{"formula": "CaIn2Bi", "sg": "P4/mmm", "case": "V_{In}^{0}, 32-atom supercell, referenced to the pure elements", "xc": "DFT (PBEsol)", "remark": "doubtful", "formation energy [eV]": 0.63}